DFT results

crystal & space group & system & method & remark & result & measured \\
\hline
PbHfSe3 & Amm2 & - & SCAN & - & onset of strong absorption (10 per μm) 1.911 eV; reflectance at 589 nm 45.57 %; refractive index at 589 nm 4.829; extinction coefficient at 589 nm 1.228; refractive index at 193 nm 1.155; extinction coefficient at 193 nm 1.649 & - \\
Lu$_2$ScAuO$_6$ & P-1 & - & r2SCAN & - & onset of strong absorption (10 per μm) 2.895 eV; reflectance at 589 nm 17.84 %; refractive index at 589 nm 2.463; extinction coefficient at 589 nm 0.000; refractive index at 193 nm 2.358; extinction coefficient at 193 nm 1.109 & - \\
LaSeH & P-6m2 & - & GW (G0W0 from r2SCAN) & doubtful: the result may have an error that comes from the set-up or the analysis & onset of strong absorption (10 per μm) 4.267 eV; reflectance at 589 nm 20.15 %; refractive index at 589 nm 2.629; extinction coefficient at 589 nm 0.000; refractive index at 193 nm 2.600; extinction coefficient at 193 nm 1.904 & - \\
La$_3$Cu$_3$Sb$_4$ & I-43d & - & r2SCAN & - & onset of strong absorption (10 per μm) 1.277 eV; reflectance at 589 nm 50.24 %; refractive index at 589 nm 4.363; extinction coefficient at 589 nm 2.513; refractive index at 193 nm 1.203; extinction coefficient at 193 nm 2.126 & - \\
Rb2NaCoH6 & P-3m1 & +1.2% shear strain between [0001] and [1-100] & PBEsol & - & onset of strong absorption (10 per μm) 3.802 eV; reflectance at 589 nm 11.01 %; refractive index at 589 nm 1.991; extinction coefficient at 589 nm 0.052; refractive index at 193 nm 1.326; extinction coefficient at 193 nm 0.630 & - \\
MgIn2SnO6 & P-3m1 & on the lattice of MgGa2SnO6 & GW (G0W0 from HSE06) & - & onset of strong absorption (10 per μm) 4.395 eV; reflectance at 589 nm 10.20 %; refractive index at 589 nm 1.939; extinction coefficient at 589 nm 0.000; refractive index at 193 nm 1.982; extinction coefficient at 193 nm 0.460 & - \\
chalcopyrite AgGaSe$_2$ & - & +1.12% shear strain between [001] and [110] & HSE06 & - & onset of strong absorption (10 per μm) 2.976 eV; reflectance at 589 nm 22.36 %; refractive index at 589 nm 2.774; extinction coefficient at 589 nm 0.217; refractive index at 193 nm 2.261; extinction coefficient at 193 nm 1.487 & unstrained AgGaSe2 (chalcopyrite, I-42d): refractive index = 2.57 \\
BeMg$_2$SeTe$_2$ & Imm2 & +1.2% biaxial strain in the (010) plane & PBEsol & - & onset of strong absorption (10 per μm) 3.361 eV; reflectance at 589 nm 23.38 %; refractive index at 589 nm 2.871; extinction coefficient at 589 nm 0.057; refractive index at 193 nm 1.532; extinction coefficient at 193 nm 2.398 & - \\
Ba$_4$O$_2$TeSe & Amm2 & on the lattice of Sr4O2TeSe & HSE06 & - & onset of strong absorption (10 per μm) 3.915 eV; reflectance at 589 nm 16.24 %; refractive index at 589 nm 2.350; extinction coefficient at 589 nm 0.000; refractive index at 193 nm 2.202; extinction coefficient at 193 nm 1.312 & - \\
Ba$_3$In$_2$O$_6$ & I4/mmm & - & SCAN0 & - & onset of strong absorption (10 per μm) 3.857 eV; refractive index at 589 nm 1.945; extinction coefficient at 589 nm 0.000; refractive index at 193 nm 2.186; extinction coefficient at 193 nm 0.371 & - \\
Rb$_2$InBiBr$_6$ & Fm-3m & on the lattice of Rb2InBiI6 & PBEsol & - & onset of strong absorption (10 per μm) 2.124 eV; reflectance at 589 nm 22.17 %; refractive index at 589 nm 2.695; extinction coefficient at 589 nm 0.445; refractive index at 193 nm 1.640; extinction coefficient at 193 nm 0.496 & - \\
Ba$_2$FeH$_6$ & Fm-3m & - & optPBE-vdW & - & onset of strong absorption (10 per μm) 3.084 eV; reflectance at 589 nm 16.93 %; refractive index at 589 nm 2.395; extinction coefficient at 589 nm 0.085; refractive index at 193 nm 2.426; extinction coefficient at 193 nm 1.044 & - \\